First-principles data

## Ni (Fm-3m), manganese replacing nickel at the pure edge (1/2)⟨110⟩ dislocation, b = 1/2⟨110⟩, ξ ∥ ⟨112⟩, (111) glide plane, defect repeated periodically every 8.7 Å along the line
r2SCAN on RPBE geometries results
remark: this method missed its lab check
binding energy to the dislocation (positive if they attract): 0.26 eV

## GaN (P6_3mc), titanium on the gallium sublattice at a threading screw dislocation with b = [0001], [0001] Burgers vector, [0001] line, energetically preferred core among those found, defect–defect distance along the line 10.4 Å
HSE06 on r2SCAN geometries results
remark: the same calculation in r2SCAN missed its lab check in Si
binding energy to the dislocation (positive if they attract, Fermi level 1.36 eV above the valence band): 0.96 eV
binding energy to the dislocation (positive if they attract, Fermi level 3.07 eV above the valence band): 1.30 eV

## SiC (P6_3mc), P substituting for Si at the C-core basal-plane 90° Shockley partial, 4H polytype, Burgers vector 1/3⟨1-100⟩, line along ⟨11-20⟩, glide plane (0001), core structure: glide set, with the double-period reconstruction, one defect per 12.3 Å of line
HSE06 on r2SCAN geometries results
remark: the same calculation in r2SCAN missed its lab check in Si
binding energy to the dislocation (positive if they attract, charge +1): 0.36 eV

## Mo (Im-3m), C in an interstitial site at the mixed dislocation with b = (1/2)⟨111⟩ and a 71° angle between line and Burgers vector, b = 1/2⟨111⟩, ξ ∥ ⟨111⟩, (110) glide plane, defect repeated periodically every 8.1 Å along the line
DFT (PBEsol) results
remark: the same calculation in r2SCAN missed its lab check in other metals
binding energy to the dislocation (positive if they attract): 1.62 eV

## Si (Fd-3m), interstitial nitrogen atom at a 30° Shockley partial dislocation, Burgers vector 1/6⟨112⟩, line along ⟨110⟩, glide plane (111), core structure: glide set, with its core atoms paired along the line, one defect per 15.4 Å of line
DFT (r2SCAN) results
remark: this method missed its lab check
binding energy to the dislocation (positive if they attract, charge 0): 1.23 eV
binding energy to the dislocation (positive if they attract, charge +1): 1.27 eV
binding energy to the dislocation (positive if they attract, charge -1): 1.32 eV

## Cu (Fm-3m), substitutional Mn on the Cu site at the 1/2⟨110⟩ 60° dislocation, b = 1/2⟨110⟩, ξ ∥ ⟨110⟩, (111) glide plane, defect repeated periodically every 7.6 Å along the line
r2SCAN on PBEsol geometries results
remark: this method missed its lab check
binding energy to the dislocation (positive if they attract): 0.18 eV

## Ir (Fm-3m), carbon interstitial at the 60-degree dislocation with a 1/2⟨110⟩ Burgers vector, b = 1/2⟨110⟩, ξ ∥ ⟨110⟩, (111) glide plane, defect repeated periodically every 8.1 Å along the line
r2SCAN on PBEsol geometries results
remark: this method missed its lab check in other metals
binding energy to the dislocation (positive if they attract): 1.66 eV

## Rh (Fm-3m), zinc replacing rhodium at the pure edge (1/2)⟨110⟩ dislocation, b = 1/2⟨110⟩, ξ ∥ ⟨112⟩, (111) glide plane, defect repeated periodically every 9.3 Å along the line
r2SCAN on PBEsol geometries results
remark: this method missed its lab check in other metals
binding energy to the dislocation (positive if they attract): 0.29 eV

## GaAs (F-43m), Ga-site Zn in the core of the 90° Ga-core Shockley partial, Burgers vector 1/6⟨112⟩, line along ⟨110⟩, glide plane (111), core structure: glide set, with the double-period reconstruction, one defect per 16.0 Å of line
dielectric-dependent r2SCAN hybrid on r2SCAN geometries results
remark: the same calculation in r2SCAN missed its lab check in Si; includes the potential of a charged line, which depends on the cell
binding energy to the dislocation (positive if they attract, Fermi level at mid-gap, charge +1 at the core and -1 in the bulk): 0.19 eV

## W (Im-3m), zinc replacing tungsten at the pure edge (1/2)⟨111⟩ dislocation, b = 1/2⟨111⟩, ξ ∥ ⟨112⟩, (110) glide plane, defect repeated periodically every 7.7 Å along the line
RPBE on PBEsol geometries results
remark: the same calculation in r2SCAN missed its lab check
binding energy to the dislocation (positive if they attract): 0.99 eV

## Al (Fm-3m), Ag on Al's site at the 1/2⟨110⟩ 60° dislocation, Burgers vector 1/2⟨110⟩, line along ⟨110⟩, glide plane (111), one defect per 8.5 Å of line
DFT (PBEsol) results
remark: the same calculation in r2SCAN missed its lab check
binding energy to the dislocation (positive if they attract): 0.05 eV

## CdTe (F-43m), Cl_i at the Cd-terminated core of the 30° Shockley partial, Burgers vector 1/6⟨112⟩, line along ⟨110⟩, glide plane (111), core structure: glide set, unreconstructed, one defect per 18.5 Å of line
DFT (r2SCAN) results
remark: this method missed its lab check in Si; includes the potential of a charged line, which depends on the cell
binding energy to the dislocation (positive if they attract, Fermi level 0.36 eV above the valence band): 1.35 eV
binding energy to the dislocation (positive if they attract, Fermi level 1.12 eV above the valence band): 1.45 eV

## Ta (Im-3m), hafnium replacing tantalum at the pure edge (1/2)⟨111⟩ dislocation, b = 1/2⟨111⟩, ξ ∥ ⟨112⟩, (110) glide plane, defect repeated periodically every 8.0 Å along the line
r2SCAN on PBEsol geometries results
remark: this method missed its lab check
binding energy to the dislocation (positive if they attract): 0.52 eV

## Ge (Fd-3m), Ge vacancy at the 30° Shockley partial dislocation, Burgers vector 1/6⟨112⟩, line along ⟨110⟩, glide plane (111), core structure: glide set, with its core atoms paired along the line, one defect per 16.1 Å of line
DFT (r2SCAN) results
remark: this method missed its lab check in Si
binding energy to the dislocation (positive if they attract, Fermi level 0.09 eV above the valence band): 1.24 eV
binding energy to the dislocation (positive if they attract, Fermi level 0.23 eV above the valence band): 1.19 eV

## GaP (F-43m), Ge replacing P at a full screw dislocation, Burgers vector 1/2⟨110⟩, line along ⟨110⟩, core structure: glide set, reconstructed with a double period, one defect per 15.4 Å of line
DFT (r2SCAN) results
remark: this method missed its lab check in Si
binding energy to the dislocation (positive if they attract, Fermi level 0.16 eV above the valence band): 1.22 eV
binding energy to the dislocation (positive if they attract, Fermi level 1.38 eV above the valence band): 0.70 eV

## Co (P6_3/mmc), Cu at an Co lattice site, (0001)⟨11-20⟩ edge dislocation,, b = 1/3⟨11-20⟩, line direction ⟨1-100⟩, slip plane (0001), one defect per 8.7 Å of dislocation line
r2SCAN on RPBE geometries results
remark: this method missed its lab check in other metals; this method wrongly puts fcc cobalt below hcp
binding energy to the dislocation (positive if they attract): -0.04 eV

## InP (F-43m), In_P substitutional defect in the P core of a 60° full dislocation, Burgers vector 1/2⟨110⟩, line along ⟨110⟩, glide plane (111), core structure: glide set, with a 5/7 ring and a single period, one defect per 16.7 Å of line
DFT (r2SCAN) results
remark: this method missed its lab check in Si; includes the potential of a charged line, which depends on the cell
binding energy to the dislocation (positive if they attract, Fermi level 0.53 eV above the valence band): 2.88 eV
binding energy to the dislocation (positive if they attract, Fermi level 0.89 eV above the valence band): 2.24 eV

## AlN (P6_3mc), Ga substituting for Al at a mixed (a+c) threading dislocation, slip vector 1/3⟨11-23⟩, slip plane (1-100), line sense [0001], minimum-energy core found, single defect in a cell 10.0 Å long along the line
DFT (r2SCAN) results
remark: this method missed its lab check in Si; may not be converged with the cell's size
binding energy to the dislocation (positive if they attract, charge 0): 0.30 eV